First-principles data

Formula & Symmetry & System & measured & Method & Remark & Mean electron mass [m_e] \\
\hline
LiGaSiO4 & C2/m & - & - & r2SCAN & - & 0.43 \\
Ba3 O6 W1 & Fm-3m, #225 & - & - & PBEsol & - & 0.65 \\
Hf1 O4 Si1 & P2_1/m, #11 & on the lattice of HfTiO4 & - & r2SCAN & - & 0.75 \\
Mg1 O4 Zn3 & P3m1, #156 & -3.6% biaxial strain in the (0001) plane, other dimensions held & - & PBE+D3(BJ) & - & 0.23 \\
ScAl3O6 & R3 & - & - & PBEsol & - & 2.47 \\
Ge1 O3 Ti1 & Amm2, #38 & - & - & PBEsol & doubtful & 1.59 \\
MgGeO2 & P4/nmm & - & - & rVV10 & doubtful & 0.49 \\
In1 Te1 & P-6m2, #187 & +0.75% biaxial strain in the (0001) plane & unstrained In1 Te1 (tetragonal, I4/mcm): electron mass = 0.09 m_e & r2SCAN & - & 0.08 \\